Calculations on an H atom (of a hydroxyl; nearest O at 0.988 and 1.63 Å; its O has Ga at 1.91 Å (which has 5 O), Zn at 2.38 Å (5 O), In at 2.44 Å (4 O)) at interstitial H (charge -1; as a hydroxyl; nearest metals Ga at 2.4 Å, Ga at 2.5 Å, Zn at 2.6 Å, Zn at 2.7 Å and In at 2.8 Å) in a-In–Ga–Zn–O with cation ratio In:Ga:Zn = 1:3:2 with r²SCAN (remark: such values missed their lab check, which had only other elements; a learned potential made the glass; metals trap two of the electrons, and in HSE06 such forms are almost never as stable as charge +1) yield a quadrupole coupling C_Q of ²H of 0.213 MHz and a field-gradient asymmetry η of 0.10.

With r2SCAN+rVV10, we obtain for Se on N's site in free-standing monolayer h-BN (remark: such values missed their lab check) a transition level above valence band (+1/0) of 2.50 eV, a transition level relative to the vacuum level (+1/0) of -3.54 eV, a transition level above valence band (0/-1) of 3.99 eV and a transition level relative to the vacuum level (0/-1) of -2.06 eV.

Calculations on a surface Hf atom (bonded to 6 O, and to F of the adsorbate; 1.8 Å below the adsorbate-free surface's top heavy atom) beside intact adsorbed XeF2 on hydroxylated monoclinic HfO2(-111), with 2.3 terminal OH and 2.3 bridging OH per nm² (coverage 0.76 per nm²) with r2SCAN+rVV10 (remark: at best metastable, as a reacted form is lower) yield a shortest bond length Hf-O of 2.03 Å, a longest bond length Hf-O of 2.24 Å and a bond length Hf-F (to the adsorbate) of 2.26 Å.

Calculations on the etch step (*O)3SiCl + HF(g) → (*O)3SiF + HCl(g) (HF replacing Cl) on α-cristobalite SiO2(101) with a surface Cl concentration of 4.9 × 10¹⁴ atoms/cm² (1.63 nm² surface cell) with transition-state theory on r2SCAN+rVV10 (remark: this method missed its lab check on barriers) yield a log10 of the rate of crossing the barrier in s⁻¹ (from the gas at 1 Torr, per free site, 25 °C) of -14.5, a log10 of the rate of crossing the barrier in s⁻¹ (from the gas at 1 Torr, per free site, 250 °C) of -7.2, a log10 of the rate of crossing the barrier in s⁻¹ (from the gas at 1 Torr, per free site, 600 °C) of -3.3, a log10 of the rate constant of crossing the barrier in s⁻¹ (from the adsorbed state, 25 °C) of -9.5 and a log10 of the rate constant of crossing the barrier in s⁻¹ (from the adsorbed state, 250 °C) of -0.6.

With rev-vdW-DF2//r2SCAN+rVV10, we obtain for the reaction N-H* + MoO2(acac)2 → N-MoO2(acac)* + Hacac (MoO2(acac)2 = bis(acetylacetonato)dioxomolybdenum) at a full inhibitor layer of acetylacetone (enol) (bound by Hacac + NH2* → C5H7O2* + NH3; 3.4 per nm²) on a-Si3N4 with an areal density of 4.3 per nm² for NH2 and 4.3 per nm² for NH (1.16 nm² supercell) (remark: not checked against measurements; from a constrained structure, not a true saddle; its edge-sharing tetrahedra may be unusually reactive; one patch of a glass that a learned potential made; the slab has a lower form) a transition-state energy (relative to the separated reactants) of 3.81 eV and a shift of the transition-state energy by the inhibitor (inhibited less uninhibited surface, each at its best site) of 4.15 eV.

With harmonic transition-state theory on optB88-vdW//rev-vdW-DF2, we obtain for the reaction Ru(cymene)* → Ru(cyclo[C(C(CH3)2)CHCHC(CH3)CHCH])* + H* on Ru(10-11) (cymene: p-cymene) (remark: the same calculation in rev-vdW-DF2 missed its lab check on barriers) a log10 of the forward rate constant in s⁻¹ (200 °C) of 5.0, a log10 of the forward rate constant in s⁻¹ (300 °C) of 6.3, a log10 of the forward rate constant in s⁻¹ (400 °C) of 7.3 and a log10 of the backward rate constant in s⁻¹ (300 °C, per site at unit coverages) of 1.4.

Calculations on the ReH⁻ + H dissociation channel of electron attachment to an isolated ReH2 molecule with PBE0-D3(BJ)//ωB97X-D3(BJ) (remark: not checked against measurements; a ground state's spin is unsure) yield a thermochemical threshold energy at 0 K of 1.91 eV.

Calculations on the sublimation 1/2 Ga2(C6H14NO)2(tBu)4(s) → GaC14H32NO(g) (C6H14NO has SMILES CC(C)(C)NCC[O-]) (molecular crystal, space group P21/c, Z = 2 in the primitive cell) with rev-vdW-DF2 (remark: this method missed its lab check on differences between like compounds; this functional's sublimation energies depend on the pseudopotentials) yield a static sublimation energy (no vibrations) of 104.8 kJ/mol and a sublimation enthalpy at 298 K (estimated as the static energy minus 2RT) of 99.8 kJ/mol.